Calculations on Sr₃Al₃Si₂SbO₁₄ (P321) (+1.5% equibiaxial strain in (0001), other strain components zero) with PBEsol yield an E_strain of 3.567 meV atom⁻¹ and an average in-plane stress (tensile positive) of 3.289 GPa.
Calculations on C2H6N10O2 (P-1) (+1% biaxial strain in the (001) plane) with r²SCAN+D3(BJ) yield an E_strain of 0.323 meV atom⁻¹ and an average in-plane stress (tensile positive) of 0.577 GPa.
With PBEsol, we obtain for MgSn3PbSe5 (Cm) (+0.5% uniaxial strain along [001]) an E_strain of 0.086 meV atom⁻¹ and a uniaxial stress σ (positive in tension) of 0.233 GPa.
With PBEsol, we obtain for BaMg₂Si₂O₇ (C2/c) (+4.5% equibiaxial strain in (001), other strain components zero) an E_strain of 14.20 meV atom⁻¹ and an average in-plane stress (tensile positive) of 2.251 GPa.
With PET-MAD-S 1.6 (machine-learned potential), we obtain for Zr₅Ge₃ (P6₃/mcm) (biaxially strained by -1% in the (0001) plane) an E_strain of 3.458 meV atom⁻¹ and an average in-plane stress (tensile positive) of -2.833 GPa.
Calculations on SnGeSi7C3 (Cm) (-4.5% biaxial strain in the (001) plane, other dimensions held) with PET-OMat-S (machine-learned potential) yield an E_strain of 55.93 meV atom⁻¹ and an average in-plane stress (tensile positive) of -13.56 GPa.
Calculations on Sn₂ZnCdTe₄ (P3m1) (biaxially strained by +2% in the (0001) plane) with rev-vdW-DF2 yield an E_strain of 4.410 meV atom⁻¹ and an average in-plane stress (tensile positive) of 1.033 GPa.
Calculations on monoclinic ZrO₂ (P2₁/c) (+4.5% shear, axes [100] and [010]) with PBEsol yield an E_strain of 9.639 meV atom⁻¹ and a shear stress of 5.862 GPa.
With rev-vdW-DF2, we obtain for BaZnSb₂ (P4/nmm) (biaxially strained by +1.6% in the (001) plane) an E_strain of 3.938 meV atom⁻¹ and an average in-plane stress (tensile positive) of 1.196 GPa.
With PBEsol, we obtain for Rb₂LiAsF₆ (Fm3̄m) (-2.4% axial strain in the [001] direction) an E_strain of 0.934 meV atom⁻¹ and a uniaxial stress σ (positive in tension) of -0.893 GPa.
With PBEsol, we obtain for Ba2InGaO5 (Cm) (+0.5% biaxial strain in the (001) plane) an E_strain of 0.309 meV atom⁻¹ and an average in-plane stress (tensile positive) of 0.757 GPa.
Calculations on IrBiS (P2₁3) (-1.2% axial strain in the [001] direction) with r²SCAN+D3(BJ)+SOC yield an E_strain of 2.216 meV atom⁻¹ and a uniaxial stress σ (positive in tension) of -3.062 GPa.